Q: What does r2SCAN+rVV10 shifted to the HSE06 gap give for BaErCuSe3 (space group Cmcm)?
A: The n(0) is 2.56, the ε∞ is 6.55, the real refractive index (589 nm) is 2.76, the optical anisotropy Δn in the long-wavelength limit is 0.073, the double refraction for 589 nm light is 0.090 and the threshold energy for direct absorption of 1 per micrometer is 2.50 eV.

Task: estimate the r2SCAN+U result for K4CuZn3F12 (space group I4/mmm).
Answer: Cu magnetic moment 0.81 μB

Q: What does r²SCAN give for ZrIr4Si2 (space group Pnma)?
A: The resistivity–mean free path product along the worst axis is 46.9 ×10⁻¹⁶ Ω m².

Task: estimate the r²SCAN result for Pt2Ga (space group P6_3/mmc).
Answer: average Bader charge of Pt -0.48 e and average Bader charge of Ga 0.96 e